C18H12N4 (P-1), -1.5% biaxial strain in the (001) plane / r2SCAN+D3(BJ) (remark: doubtful) / mean electron mass: 1.33 m_e
Sc3BiN (Pm-3m) / PET-OMat-S (machine-learned potential) / longitudinal speed of sound in a polycrystal: 4.649 km/s / transverse speed of sound in a polycrystal: 2.360 km/s / elastic Debye temperature: 298.8 K